formula	space group	case	method	remark	ΔE$_{sub}$ [eV]
tetradymite-type Bi2Te2Se	R-3m	Re substituting for Bi, 1 in 14	rVV10	doubtful: the cell isn't fully relaxed	2.55